{"formula": "CoSi (cobalt monosilicide)", "sg": "P2₁3", "case": "Rh-for-Co substitution", "xc": "PBEsol", "remark": "not checked against measurements", "formation energy relative to that of Rh's most stable site (extreme Co-rich limit, where a native defect costs no energy) [eV]": 0.00, "formation energy relative to that of Rh's most stable site (extreme Si-rich limit, where a native defect costs no energy) [eV]": 0.00, "formation energy relative to that of Rh's most stable site (chemical potentials midway between their two extremes) [eV]": 0.00}